{"compound": "gas-phase dissociative ionization e⁻ + SH(NEt2) → S(NEt2) + H⁺ + 2 e⁻", "method": "CCSD(T)//ωB97X-D3(BJ)", "remark": "not checked against measurements", "thermochemical threshold energy at 0 K [eV]": 16.52}
{"compound": "Al", "space_group": "Fm-3m", "system": "interstitial B, lowest-energy site, B coordinated by 6 Al, B from B2H6 with H2 released", "method": "r2SCAN+rVV10 on rescaled r2SCAN geometries", "remark": "the same calculation in r2SCAN missed its lab check on heats of solution", "solution energy (without zero-point energy) [eV]": 1.57, "solution energy (with zero-point energy from r2SCAN) [eV]": 1.24}
{"compound": "gas-phase reaction Al(CH3CH(CH2)CH3)2(acac) → Al(CH3CH(CH2)CH3)(CH3CHCH2)(acac) + CH3", "system": "acac: acetylacetonate", "method": "optB88-vdW//PBE0-D3(BJ)", "remark": "not checked against measurements", "reaction enthalpy at 298 K [kJ/mol]": 326.0}
{"compound": "free-standing (0001) film of 4 cation layers cut from hexagonal (P-3m1) La2O3", "system": "indices in the a, b, c = 3.9, 3.9, 6.1 Å setting, adsorbate-free", "method": "one-shot HSE06 on r2SCAN+rVV10 orbitals and geometries", "remark": "not checked against measurements; the k-mesh can miss a band edge", "electron affinity (from the bulk band edge, mean of both faces) [eV]": 0.89}
{"compound": "a-SiO2 slab with 4.1 surface OH per nm²", "system": "reaction O-H* + MoOCl4 → O-MoOCl3* + HCl at a full inhibitor layer of butylphosphonic acid (bound by BuPO3H2 + OH* → PC4H10O3* + H2O; 3.4 per nm²), simulation cell cross-section 1.45 nm²", "method": "rev-vdW-DF2//r2SCAN+rVV10", "remark": "not checked against measurements; from a constrained structure, not a true saddle; one patch of a glass that a learned potential made; the slab has a lower form; the true top may be higher", "transition-state energy (relative to the separated reactants) [eV]": 2.36, "activation barrier (from the adsorbed state) [eV]": 3.04, "shift of the transition-state energy by the inhibitor (inhibited less uninhibited surface, each at its best site) [eV]": 2.64}
{"compound": "bare TiN(100) versus amorphous SiO2 with 4.1 OH per nm²", "system": "initial uptake of tricarbonyl(trimethylenemethane)ruthenium after the inhibitor butanethiol (100 Pa; a full layer wherever it stays), precursor at 10 Pa", "method": "transition-state theory on r2SCAN+rVV10 (no better than guessing on published processes)", "remark": "this method missed its lab check on sticking probabilities; first steps on ideal surfaces, not a film's selectivity; one patch of a glass that a learned potential made; the limits are for a further step that takes 1 s or no time; the reference surface relaxed to a lower form; the slab has a lower form; this approach missed its lab check on selectivity; uptake on TiN(100) may be too low", "lower limit of log10 of the uptake rate on TiN(100) over that on SiO2 (250 °C)": -45.3, "lower limit of log10 of the uptake rate on TiN(100) over that on SiO2 (350 °C)": -38.1, "upper limit of log10 of the uptake rate on TiN(100) over that on SiO2 (250 °C)": -43.8, "upper limit of log10 of the uptake rate on TiN(100) over that on SiO2 (350 °C)": -34.8}
{"compound": "amorphous oxide with a metal composition of In:Ga:Zn = 1:1:2", "system": "O atom (bonded to 1 In, 1 Ga and 2 Zn; to 2 In and 2 Zn without the defect; 2.46 Å from the defect) at interstitial H (charge -1; as H on metal; nearest metals In at 1.8 Å, In at 1.9 Å, Zn at 2.2 Å, Zn at 2.9 Å and Zn at 3.2 Å)", "method": "r²SCAN", "remark": "such values missed their lab check; a learned potential made the glass; usually not the lowest form at this charge; includes a lasting rearrangement of the glass", "quadrupole coupling C_Q of ¹⁷O [MHz]": 3.59, "field-gradient asymmetry η": 0.52}
{"compound": "InGaZnO4", "space_group": "P2/m", "system": "N substitutional on O adjacent to an In vacancy defect, Ga and Zn ordered in rows, charge 0, spin 1, on the In site with 6 O at a mean 2.19 Å and the O site with 1 Ga and 3 In at a mean 2.15 Å, about C1 symmetry, nucleus: Ga with 5 O at 1.86 to 2.09 Å, 4.49 Å from the atom with the most spin", "method": "PBEsol on HSE06 geometries", "quadrupole coupling eQVzz/h of ⁶⁹Ga [MHz]": -17.5, "net spin on the atom (in its Voronoi cell) [electrons]": 0.000}
{"compound": "(100)-oriented 180° domain wall in tetragonal BaTiO3", "system": "both lattice directions normal to the polar axis strained by -0.5%", "method": "LDA on r2SCAN+rVV10 geometries", "remark": "not checked against measurements", "wall energy [mJ/m²]": 13.7}
{"compound": "B in place of one Si atom 0.6 Å below the Si-terminated C54-TiSi2(111) surface", "system": "axes a < b < c", "method": "rev-vdW-DF2", "remark": "the clean surface is partly reconstructed", "height of B above the clean surface's top atoms [Å]": -1.13, "displacement of B from the lattice site [Å]": 0.52, "distance from B to the nearest Si [Å]": 2.06, "distance from B to the nearest Ti [Å]": 2.33, "Bader charge of B [e]": -1.23, "largest displacement of a host atom [Å]": 0.76}
{"compound": "Ti(OiPr)4 adsorbed on Ge(100)-(2×1), with one H on each dimer atom", "system": "molecularly adsorbed at 0.39 per nm²", "method": "r2SCAN+rVV10", "remark": "not checked against measurements", "adsorption energy (negative if bound) [eV]": -0.74}
{"compound": "Cu(100) (clean surface)", "system": "ordered monolayer of the thiol C12H23F3S (R-SH → RS* + ½ H2, R = 12,12,12-trifluorododecyl), packing density 3.94 molecules/nm², 1 per supercell", "method": "r2SCAN+rVV10 on rev-vdW-DF2 geometries", "remark": "not checked against measurements; without the metal adatoms that real thiolates bind", "reaction energy per molecule (from the uncoated surface and the gas, negative if favourable) [eV]": -2.78}
{"compound": "reaction HCl* + O* → OH* + Cl* on Al-terminated θ-CuAl2(001)", "method": "optB88-vdW//rev-vdW-DF2", "remark": "not checked against measurements", "reaction energy (each species adsorbed separately) [eV]": -0.76}
{"compound": "adsorbate-free Rh (111) facet", "system": "O atom (in CHO2; bonded to C, and to Rh of the surface) of reacted HCOOH (split into CHO2 (on Rh) and H (on Rh)), 1.01 nm⁻² coverage", "method": "PBEsol ΔSCF on r2SCAN+rVV10 geometries", "remark": "not checked against measurements; other products may be lower", "core-level O 1s binding-energy shift (relative to O bonded to C in gaseous HCOOH, after adding the adsorbate-free surface's work function) [eV]": -2.62}
{"compound": "thermal ALD of Mo3Si on Si-terminated Mo3Si(110) from MoI4, then SiH2I2", "system": "doses: 10 Pa for 2 s then 100 Pa for 10 s, with 5 s purges", "method": "a mean-field microkinetic model on r2SCAN+rVV10//rev-vdW-DF2 (worse than guessing on published processes)", "remark": "this model missed its lab check; growth from the precursor alone may be false; some by-products' volatility is assumed; unlimited, CVD-like growth from an endless supply of gas, off the film's composition, with solid MoI2 favoured", "net Mo growth per cycle (400 °C) [atoms/nm²]": 340, "net Si growth per cycle (400 °C) [atoms/nm²]": 690}
{"compound": "molybdenite (MoS2)", "space_group": "P6_3/mmc", "system": "Ga substitutional on Mo", "method": "HSE06", "remark": "not checked against measurements", "zero phonon line (electron capture at charge 0) [eV]": 1.02, "relaxation energy (electron capture at charge 0) [eV]": 0.02, "emission peak if radiative (electron capture at charge 0) [eV]": 0.99, "emission width at 300 K (electron capture at charge 0) [eV]": 0.08}
{"compound": "gaseous TiO", "system": "name: titanium monoxide", "method": "ωB97M-V//ωB97X-D3(BJ)", "remark": "the singlet is spin-contaminated, so the true gap is probably about twice this", "electronic energy of the singlet relative to the triplet [eV]": 0.17}
{"compound": "diamond cubic Si", "space_group": "Fd-3m", "system": "interstitial vanadium (V, which isn't a vacancy), charge +2, spin 3/2, about Td symmetry, nucleus: Si with 4 Si at 2.35 to 2.36 Å, 4.53 Å from the atom with the most spin, mean of 12 alike", "method": "HSE06", "remark": "the isotropic part lacks core polarization", "principal ²⁹Si hyperfine value (smallest in size) [MHz]": 0.31, "principal ²⁹Si hyperfine value (middle in size) [MHz]": 0.43, "principal ²⁹Si hyperfine value (largest in size) [MHz]": 0.81}
{"compound": "wurtzite AlN", "system": "interstitial H adjacent to interstitial N, charge -1, spin 1/2, about Cs symmetry, nucleus: Al with 4 N at 1.76 to 1.92 Å, 1.76 Å from the atom with the most spin", "method": "PBEsol on HSE06 geometries", "remark": "this charge is never the stable one; the isotropic part lacks core polarization", "isotropic ²⁷Al hyperfine coupling a [MHz]": -21.5, "axial ²⁷Al hyperfine coupling b (A∥ = a + 2b) [MHz]": 2.68}
{"compound": "O diffusion along the Σ13 (431)[-111] symmetric tilt grain boundary in bcc Mo", "method": "PBEsol", "remark": "the same calculation in r2SCAN missed its lab check", "migration barrier of the interstitial O (along [-111]) [eV]": 0.81, "migration barrier of the interstitial O (along [2-57]) [eV]": 1.47}
{"compound": "isolated slab with 5 metal-atom layers built from bulk P42/nmc HfO2 in the (101) orientation", "system": "Miller indices referred to a 3.6 × 3.6 × 5.2 Å cell, 4 HF adsorbed per 45 Å² surface cell on each side", "method": "PBEsol on r2SCAN+rVV10 geometries", "remark": "not checked against measurements; it may have no barrier to the lower form; only metastable", "surface energy (mean of both faces, relative to the crystal and free HF at 0 K) [J/m2]": -0.9, "energy relative to the bulk monoclinic (P21/c) phase and free HF at 0 K [meV per cation]": -122.8, "energy change from the bare film (per HF taken up, negative if favorable) [eV]": -1.510}
{"compound": "a-HfO2/a-InGa3Zn2O8 interface with a nearby oxygen vacancy", "system": "distance to interface 1 = 1.0 Å, in a-HfO2, Hf coordination number 3", "method": "r²SCAN", "remark": "one site in one model; one charge is only metastable; the same calculation in HSE06 missed its lab check", "transition level above valence band of amorphous InGa3Zn2O8 (+1/0) [eV]": 3.08}
{"compound": "polar orthorhombic (Pca21) HfO2 with N on 3.12% of the anion sites and compensating vacancies on 1.56% of the O sites", "system": "stress-free, Hf32O61N2 cell, single domain, axis 1 the long one and 3 along the polarization as counted from fluorite", "method": "r2SCAN+rVV10", "remark": "not checked against measurements", "elastic constant C11 [GPa]": 412, "elastic constant C22 [GPa]": 413, "elastic constant C33 [GPa]": 417, "elastic constant C23 [GPa]": 138, "elastic constant C13 [GPa]": 123, "elastic constant C12 [GPa]": 160}
{"compound": "bare (0001) face of ruthenium", "system": "reaction Ru(chd)(CO)3 → Ru(chd)(CO)2* + CO* (Ru(chd)(CO)3 = tricarbonyl(1,3-cyclohexadiene)ruthenium) at a full inhibitor layer of aniline (bound by aniline → C6H6N* + ½ H2; 1.9 per nm²), 1.57 nm² periodic slab, gas held at 10 Pa", "method": "transition-state theory on optB88-vdW//r2SCAN+rVV10", "remark": "not checked against measurements; from a constrained structure, not a true saddle; with estimated vibrations", "log10 of the reverse rate constant in s⁻¹ (250 °C)": 7.8, "log10 of the reaction probability per collision (250 °C)": 0.0}